Task: estimate the detailed balance with unit sticking on RPBE//rev-vdW-DF2 result for 1,3-cyclohexadiene adsorbed on W(110) (chd: 1,3-cyclohexadiene) (remark: the same calculation in rev-vdW-DF2 missed its lab check on binding energies).
Answer: log10 k_des (s⁻¹) at 200 °C 5.9, log10 k_des (s⁻¹) at 300 °C 8.1 and log10 k_des (s⁻¹) at 400 °C 9.5

Q: What does r²SCAN+rVV10 give for atomic O adsorbed on hydroxylated MgO(111), with 13.1 bridging OH per nm² (coverage 1.09 per nm², reacted: O2H (with OH from the surface, on Mg)) (remark: not checked against measurements; other products may be lower)?
A: The ΔE_ads, reactive, from the gas phase (exothermic < 0) is -1.96 eV.

Q: What does B2GP-PLYP-D3(BJ)//ωB97X-D3(BJ) give for the gas-phase dissociation GaMeEt → GaEt + CH3 (remark: not checked against measurements)?
A: The bond dissociation energy at 0 K is 1.43 eV.

Task: estimate the a collision-limit estimate on CCSD(T)//PBE0-D3(BJ) result for the gas-phase reaction SH → S + H (remark: not checked against measurements).
Answer: upper-bound log10 k(p→∞) at 200 °C, with k in s⁻¹ -23.3, upper-bound log10 k(p→∞) at 300 °C, with k in s⁻¹ -16.6 and upper-bound log10 k(p→∞) at 400 °C, with k in s⁻¹ -11.8

Q: What does ωB97M-V//ωB97X-D3(BJ) give for the gas-phase dissociative ionization e⁻ + TeO3 → TeO2⁺ + O + 2 e⁻ (remark: not checked against measurements; unsure, as CCSD(T) disagrees)?
A: The thermochemical reaction threshold ΔE(0 K) is 12.40 eV.

Task: estimate the r2SCAN result for interstitial B in monoclinic HfO2 (P21/c) (net spin 0 μB at charge +3 and 1 μB at charge +2, in a metastable form at charge +3) (remark: one charge is never the lowest (negative U); from an extrapolated curve; such values missed their lab check).
Answer: Franck–Condon energy EFC in final charge state +2, from the ground-state geometry of initial charge state +3 1.84 eV and HR factor, q = +2, starting at the q = +3 geometry 41

Q: What does r2SCAN give for an O atom (bonded to 1 Ga and 2 Zn; 3.26 Å from the defect) at an O vacancy holding one H (charge +1; as H on metal; the missing O was bonded to 2 Ga and 2 Zn; nearest metals Zn at 1.7 Å, Ga at 1.7 Å, Ga at 2.3 Å, Zn at 2.6 Å and Zn at 3.6 Å) in amorphous InGaZnO₄ (remark: not checked against measurements; a learned potential made the glass; without the cell's charged background, about 0.2 eV higher per unit of positive charge; with the core hole its sign may differ)?
A: The O 1s binding energy shift without final-state effects, relative to the O average in the defect-free film is 0.08 eV and the ΔEB(O 1s, initial state) with respect to the same site in the defect-free cell is -0.06 eV.

Task: estimate the r²SCAN-D4//ωB97X-D3(BJ) result for the gas-phase dissociative electron attachment e⁻ + VMe2 → VMe + CH3⁻ (remark: not checked against measurements).
Answer: thermochemical reaction threshold ΔE(0 K) 2.41 eV

Task: estimate the DD-RSH-CAM result for Si at an interstitial site in zinc-blende aluminum arsenide (F-43m, no. 216) (remark: a lower state may be missing; a charge may not be stable; the guest may have taken a host atom's site; this method missed its lab check).
Answer: (+4/+2) level relative to the valence band maximum 0.19 eV and (+4/+2) level's depth below the conduction band minimum 2.04 eV

Task: estimate the rev-vdW-DF2 result for Co(CO)4 adsorbed on Co/Si-terminated CoSi2(110) (remark: a pose with a barely broken bond is lower; some starts fell apart, so it may be short-lived).
Answer: ZPE change on adsorption 0.01 eV, q_Bader(ads) -1.15 e, ΔWF on adsorption, 1.21 nm² per adsorbate 0.17 eV and upper end of the adsorbate's harmonic vibrational spectrum 2047 cm-1

Q: What does transition-state theory on rev-vdW-DF2//r²SCAN+rVV10 give for (dimethylamino)trimethylsilane adsorbed on hydroxylated ZrO₂(-111) in the monoclinic phase, with 4.5 bridging OH/nm² (1.33 nm² supercell, gas pressure 10 Pa) (remark: not checked against measurements; includes a rearrangement of the surface)?
A: The log10 of the equilibrium fractional coverage by the intact molecule at 250 °C, ignoring reactions is -7.1.

Task: estimate the harmonic transition-state theory on r²SCAN+rVV10//rev-vdW-DF2 result for the reaction Si3H8* + Cl* → SiH3SiH2SiH2* + HCl* on Ni/Si-terminated NiSi(111) (remark: the same calculation in rev-vdW-DF2 missed its lab check on barriers).
Answer: common logarithm of the rate constant of the forward reaction in s⁻¹ per site, at 200 °C and unit coverages -1.3, common logarithm of the rate constant of the forward reaction in s⁻¹ per site, at 300 °C and unit coverages 1.0, common logarithm of the rate constant of the forward reaction in s⁻¹ per site, at 400 °C and unit coverages 2.6 and log10 of the reverse rate constant in s⁻¹ at 300 °C, per site at unit coverages 7.1

Task: estimate the transition-state theory on HSE06-D3(BJ)//r²SCAN+rVV10 result for MoCl5 adsorbed on a full inhibitor layer of 1-octanethiol (bound by OctSH + OH* → C8H17S* + H2O; 4.5 per nm²), less one molecule per cell, on amorphous Al₂O₃ surface with an OH density of 7.2 nm⁻² (supercell area of 1.11 nm²) (remark: not checked against measurements; one patch of a glass that a learned potential made; the slab has a lower form; with estimated vibrations).
Answer: activation energy for molecular desorption from the Arrhenius equation at 400 °C 1.53 eV, log10(k_des/s⁻¹) for molecular desorption at 250 °C 4.7, log10(k_des/s⁻¹) for molecular desorption at 400 °C 8.0 and log10(k_des/s⁻¹) for molecular desorption at 550 °C 10.1

Task: estimate the rev-vdW-DF2 result for TiF₂* on Si-terminated TiSi₂(021) (C49 phase, cell with a < c < b) (remark: the surface itself rearranges).
Answer: minimum adsorbate–surface Ti–Si distance 2.50 Å, shortest bond between an Ti atom of the adsorbate and an Ti atom of the surface 3.10 Å, minimum adsorbate–surface F–Ti distance 2.01 Å and maximum Ti–F bond distance in the adsorbate 1.93 Å

Task: estimate the rev-vdW-DF2 result for the surface reaction NH₃(ads) → NH₂(ads) + H(ads) on Cp-covered Ru(0001) (1.9 Cp nm⁻²) (A = 1.59 nm²).
Answer: dTS(N-H), breaking bond 1.55 Å, magnitude of the imaginary vibrational wavenumber at the saddle point, slab kept rigid 1157 cm-1, net QTAIM charge on the adsorbate in the transition state -0.29 e and ΔZPE‡ (forward) -0.26 eV

Q: What does r²SCAN+rVV10 give for wurtzite AlN containing 16.7 at.% ytterbium relative to total cations (zero external stress, random alloy modelled by one Al₄₀Yb₈N₄₈ SQS, no domain walls) (remark: this method missed its lab check)?
A: The piezoelectric tensor component d33 is 9.9 pm/V, the piezoelectric tensor component d31 is -4.1 pm/V, the piezoelectric tensor component d15 is -3.3 pm/V and the clamped-film piezoelectric coefficient d33,f along c is 6.43 pm/V.